Calculated properties

r2SCAN+rVV10 gives Fm-3m Pt(111) on Fm-3m BaF2(111) (remark: this method failed a lab check: work of separation) a work of separation of 0.607 J/m².

r²SCAN predicts that In3SnO6 (R3) has a formation energy of -1.7 eV/atom.

r2SCAN+rVV10 gives rhombohedral LaAlO3(01-12) deposited on TiO2(112) (I41/amd) a shortest distance across of 1.81 Å.

r2SCAN+rVV10 with HSE06 band edges predicts that monolayer PtSeS stacked on monolayer MoTe2 has an electron barrier from the lower sheet into the upper of -0.698 eV.

r²SCAN predicts that tetragonal niobium sulfide Nb5S4 (I4/m) (remark: the crystal is unstable) has an energy given off on taking up solid Al of 0.97 eV per Al atom.

r2SCAN+rVV10 gives B1 NaI(100) deposited on rhombohedral Ba2NF(10-14) a work of separation of 0.304 J/m², a shortest distance across of 2.44 Å and an interface dipole of 0.568 eV.

r2SCAN+rVV10 gives Fm-3m Al(111) on P6/mmm YGa2(0001) a work of separation of 2.35 J/m², a shortest distance across of 2.89 Å and a contact potential of 0.280 eV.

r²SCAN gives Sr9In3O2 (P-3m1) a calculated band gap of 0.0 eV.

r2SCAN+rVV10 with HSE06 band edges gives P2/c MgWO4(110) on P42/nmc HfO2(100) a valence offset (film less substrate) of -0.584 eV and a conduction offset (film less substrate) of -2.07 eV.

r2SCAN+rVV10 predicts that P4/mmm BaNb4O6(001) on Fm-3m Au(100) has a work of separation of 1.42 J/m², a shortest distance across of 3.56 Å and a contact potential of -4.22 eV.

r2SCAN+rVV10 predicts that hexagonal GaN(10-10) deposited on monoclinic V2O5(001) has a work of separation of 0.511 J/m², a shortest distance across of 1.95 Å and an interface dipole of -1.56 eV.

r2SCAN with HSE06 band edges gives Rh3Hf on a-HfO2 (remark: a learned potential made the glass; doubtful) a hole barrier of 3.58 eV.

r2SCAN+rVV10 gives orthorhombic perovskite SrRuO3(010) deposited on D03 Fe3Al(100) a work of separation of 4.62 J/m², a shortest distance across of 1.84 Å and a contact potential of 0.898 eV.

r2SCAN+rVV10 with HSE06 band edges gives 1L-GaTe in contact with NbSe2 (remark: this method failed a lab check: a barrier's change between two contacts, against spectra) an electron barrier of 1.65 eV and a hole barrier of 0.469 eV.

r2SCAN+rVV10 with HSE06 band edges predicts that I4/m Ti5Se4(110) on Fm-3m MgSe(100) (remark: this method failed a lab check: a barrier's change between two metals on one substrate) has an electron barrier of 0.391 eV and a hole barrier of 2.15 eV.

r2SCAN+rVV10 predicts that β-Mg2Si(110) deposited on mullite-type Bi2Al4O9(010) has a work of separation of 0.634 J/m², a shortest distance across of 1.99 Å and an interface dipole of 1.12 eV.